We ran LDA on r²SCAN+rVV10 geometries on a free-standing (111) film of 6 cation layers cut from monoclinic (P21/c) ZrO2 (bare, doped with 2 Al for Zr and 1 O vacancy per 49 Å² cell, dopants in the second cation layer) (remark: the same calculation in r2SCAN+rVV10 missed its lab check) and found that its dopant segregation energy referenced to the central layers of the film (negative values favour segregation) is -0.291 eV per Al. When a freestanding (001)-oriented monoclinic HfO2 (P21/c) thin film with a thickness of 6 cation layers (2×1 cell, bare, 1 Al on Hf sites and 1 F on O sites per 53 Å² cell, dopants in the second cation layer) is calculated with LDA on r²SCAN+rVV10 geometries (remark: the same calculation in r2SCAN+rVV10 missed its lab check), the dopant segregation energy referenced to the central layers of the film (negative values favour segregation) is -0.295 eV per Al.